- SrBeSbH (space group No. 156): DD-r²SCANH with spin-orbit coupling Eg^dir − Eg (DD-r2SCANH) 0.72 eV